tetragonal SrGa$_2$S$_4$ (I422); r2SCAN; effective mass of electrons 0.43 mₑ
Cd5MgSSe5 (R3); r2SCAN; effective mass of electrons 0.13 mₑ
orthorhombic Ca$_2$Mg$_2$AsSe$_2$Cl (Imm2); r2SCAN; effective mass of electrons 0.25 mₑ
monoclinic K$_4$Pd$_2$SO$_5$ (Cm); PBEsol (remark: doubtful); effective mass of electrons 4.06 mₑ
tetragonal RbTl$_2$NbSe$_4$ (I$\bar{4}$2m); WC; effective mass of electrons 0.98 mₑ
Zn3SeTeS (Cc); PBEsol; effective mass of electrons 0.11 mₑ
monoclinic ZrPt$_2$S$_3$Se$_3$ (Cm); rVV10; effective mass of electrons 0.42 mₑ
Cu2GeS2Te (Imm2); r2SCAN; effective mass of electrons 0.26 mₑ
monoclinic Bi$_2$OTe$_2$ (C2/m); HLE16; effective mass of electrons 0.28 mₑ
rhombohedral ordered GaP$_{0.8}$Sb$_{0.2}$ (R3m); r2SCAN (remark: doubtful: the gap is so narrow that the bands may be inverted); effective mass of electrons 0.19 mₑ
CaPtH2 (R-3m); SCAN+rVV10; effective mass of electrons 0.23 mₑ
monoclinic YIn$_2$AlN$_4$ (Pm); MGGAC; effective mass of electrons 0.18 mₑ